Calculated properties

Calculations on strontium lanthanum gallate (space group No. 107) with r²SCAN yield a reciprocal of the direction-averaged inverse hole effective mass of 2.298 m0.

With GGA-PBEsol, we obtain for BWO (space group No. 41) ((001) in-plane biaxial strain of -4.5%) (remark: doubtful) a reciprocal of the direction-averaged inverse hole effective mass of 2.781 m0.

Calculations on IrSbSe (space group No. 14) with GGA-PBEsol (remark: doubtful: the gap is so narrow that the bands may be inverted) yield a reciprocal of the direction-averaged inverse hole effective mass of 0.318 m0.

With optPBE-vdW, we obtain for LaAu2InO4 (space group No. 12) (remark: doubtful) a reciprocal of the direction-averaged inverse hole effective mass of 2.976 m0.